Calculated properties

At the GGA-PBEsol level, HfTiO4 (Pmn21, No. 31) (remark: without LO-TO splitting) shows an ω_max(Γ) of 726 cm-1.
At the optB88-vdW level, Ca2Zn2SiGe (C2/m, No. 12) (remark: doubtful: it includes the strain energy of another functional's geometry) shows a formation energy from the elements of -0.6 eV atom⁻¹.
At the GGA-PBEsol level, TaRu2 (Cmmm, No. 65) shows a θ_D^el of 375.4 K.
At the BEEF-vdW level, Ge2STeSe2 (Cm) (remark: doubtful: it relaxed to a cell whose proportions differ from the given one's by over 8%) shows an average volume per atom of 36 A^3/atom.